ordered Sn₀.₅Ge₂.₅C [Pmm2] by PET-OMat-S (machine-learned potential) -> θD from the mean sound velocity 392.0 K
Na₆H₄ClF [C2/m] by DFT-PBEsol -> V/N 15 Å^3/atom